At the LDA level, tetragonal CuGa5 [I4/mcm, no. 140] (remark: doubtful) shows a D(E) averaged from about 0.4 eV below to about 0.4 eV above EF of 0.319 states/eV per atom.